First-principles data

* B1 Ni6 Pb2 [P-62m]: PBE ΔHf 0.06 eV per atom
* Ir2 O5 Pb2 [P4/mmm]: LAK (remark: doubtful: it includes the strain energy of another functional's geometry) ΔHf -0.85 eV per atom
* 3R-MoS2 [R3m]: GFN1-xTB (tight binding) (remark: doubtful: it relaxed to a cell whose proportions differ from the given one's by over 8%) theoretical minimum vertical band gap 1.378 eV
* BiInAsSb [R3m]: LDA (remark: doubtful) Fermi velocity averaged over the Fermi surface 9.540 10⁵ m/s
* half-Heusler ScNiBi, (001) in-plane biaxial strain of -2.4%: PBE strain energy per atom 15.12 meV atom⁻¹, mean in-plane stress (negative in compression) -5.049 GPa
* ZrWSi2 [Pmmm], at 9 GPa: PBE theoretical band gap 0.00 eV
* Ag1 Cr1 Cu2 O4 [C2/c]: PBE+U lattice parameter a 9.955 angstrom, lattice parameter b 4.810 angstrom, cell parameter along the c axis 9.840 angstrom, ∠(a, c) of the conventional cell 118.6 °
* Cu1 S2 Sn1 [P4mm]: LDA mean density of states in a window of roughly ±0.2 eV centred on EF 0.329 states/eV per atom, Fermi velocity averaged over the Fermi surface 6.430 10⁵ m/s
* Zn3SeTe2 [P3m1]: PET-OMAD-S (machine-learned potential) atomic volume 26.1 Å3/atom
* C1 Ge3 Si2 Sn2 [R3m], biaxially strained by -3% in the (0001) plane, cell otherwise fixed: PET-MAD-S 1.6 (machine-learned potential) strain energy per atom 22.77 meV atom⁻¹, mean in-plane stress (negative in compression) -6.055 GPa
* Mo1 Nb1 Se4 [P-6m2], under 6 GPa pressure: PBE+rVV10L theoretical band gap 0.00 eV
* N2 Ta1 W1 [Imm2]: PBEsol mean density of states in a window of roughly ±0.2 eV centred on EF 0.339 states/eV per atom, Fermi velocity averaged over the Fermi surface 5.607 10⁵ m/s